Simulation summary

At the r2SCAN level, trigonal MnVAs<sub>2</sub> [P-3m1, No. 164] (lattice parameters set to MnVSb<sub>2</sub> values) shows a near-Fermi-level density of states (DOS, window half-width ≈ 0.2 eV) of 0.634 states/eV per atom, an average v<sub>F</sub> of 2.904 10⁵ m/s, a spin polarisation in the vicinity of the Fermi level of 87.21 % and a largest local magnetic moment (spin contribution) of 4.064 μ_B.

According to PBE, rhombohedral Ir<sub>3</sub>Pb<sub>2</sub>Se<sub>2</sub> [R-3m, No. 166] has a near-Fermi-level density of states (DOS, window half-width ≈ 0.2 eV) of 0.316 states/eV per atom.

At the revPBE+D3(BJ) level, InTlSe2 [I4/mcm] (+1.5% biaxial strain in the (001) plane) shows a near-Fermi-level density of states (DOS, window half-width ≈ 0.2 eV) of 0.254 states/eV per atom.

At the PBEsol level, orthorhombic TaWMoAs<sub>3</sub> [Amm2, No. 38] shows a near-Fermi-level density of states (DOS, window half-width ≈ 0.2 eV) of 0.502 states/eV per atom.

At the PBE level, hexagonal Co<sub>3</sub>Si [P6<sub>3</sub>/mmc, No. 194] (alternating spin-up and spin-down (0001) planes) shows a near-Fermi-level density of states (DOS, window half-width ≈ 0.2 eV) of 1.075 states/eV per atom and a largest local magnetic moment (spin contribution) of 0.000 μ_B.

At the PBEsol level, hcp Ru [P63/mmc] (at 2.5 GPa) shows a near-Fermi-level density of states (DOS, window half-width ≈ 0.2 eV) of 0.783 states/eV per atom, an average v<sub>F</sub> of 6.652 10⁵ m/s and a m.p. of 2802 K. As measured, Ru (cph, P63/mmc) at ambient pressure has a melting point of 2310 °C.

According to rSCAN, Cu3Al [Pmmn] (-2% biaxial strain in the (001) plane) has a near-Fermi-level density of states (DOS, window half-width ≈ 0.2 eV) of 0.284 states/eV per atom.

According to PBE, Ba2FeNbO6 [Amm2] has a near-Fermi-level density of states (DOS, window half-width ≈ 0.2 eV) of 0.233 states/eV per atom, a spin polarisation in the vicinity of the Fermi level of -56.19 % and a largest local magnetic moment (spin contribution) of 3.579 μ_B.

According to vdW-DF, ZnRuP2 [R3m] (on the lattice of CdRuP2) has a near-Fermi-level density of states (DOS, window half-width ≈ 0.2 eV) of 0.838 states/eV per atom and an average v<sub>F</sub> of 3.134 10⁵ m/s.

According to BLYP, tetragonal Ag<sub>2</sub>GaFeTe<sub>4</sub> [I-4, No. 82] (lattice parameters set to Ag<sub>2</sub>GaAlTe<sub>4</sub> values) has a near-Fermi-level density of states (DOS, window half-width ≈ 0.2 eV) of 0.590 states/eV per atom, a spin polarisation in the vicinity of the Fermi level of -9.44 % and a largest local magnetic moment (spin contribution) of 3.124 μ_B.

According to TPSS, W2IrPt [Pmm2] (+3% uniaxial strain along [010]) has a near-Fermi-level density of states (DOS, window half-width ≈ 0.2 eV) of 0.506 states/eV per atom, an average v<sub>F</sub> of 5.350 10⁵ m/s, an energy relative to the unstrained structure of 22.99 meV per atom and an axial stress under uniaxial loading (tensile positive) of 16.13 GPa.

According to PBEsol, monoclinic ZrTiPd<sub>2</sub>Si<sub>4</sub> [Pm, No. 6] has a near-Fermi-level density of states (DOS, window half-width ≈ 0.2 eV) of 0.416 states/eV per atom.

According to PBE, tetragonal Cr<sub>3</sub>Fe<sub>3</sub>Ga<sub>2</sub>C<sub>2</sub> [P-4m2, No. 115] has a near-Fermi-level density of states (DOS, window half-width ≈ 0.2 eV) of 0.810 states/eV per atom, a spin polarisation in the vicinity of the Fermi level of -27.90 % and a largest local magnetic moment (spin contribution) of 1.365 μ_B.

At the PBEsol level, rhombohedral ZrNb<sub>4</sub>C<sub>2</sub>N<sub>3</sub> [R3m, No. 160] (+1.6% biaxial strain parallel to (0001)) shows a near-Fermi-level density of states (DOS, window half-width ≈ 0.2 eV) of 0.410 states/eV per atom, an energy relative to the unstrained structure of 7.989 meV per atom and an average of the two in-plane principal stresses (tension taken as positive) of 7.263 GPa.

At the r2SCAN level, monoclinic ZrTiGeSi<sub>3</sub> [C2, No. 5] (-1% biaxial strain parallel to (001)) shows a near-Fermi-level density of states (DOS, window half-width ≈ 0.2 eV) of 0.333 states/eV per atom.

According to PBEsol, cubic In [Im-3m, No. 229] has a near-Fermi-level density of states (DOS, window half-width ≈ 0.2 eV) of 0.462 states/eV per atom, an average v<sub>F</sub> of 15.13 10⁵ m/s, a C11 of 43.62 GPa, a C12 of 46.64 GPa and a C44 of 11.32 GPa.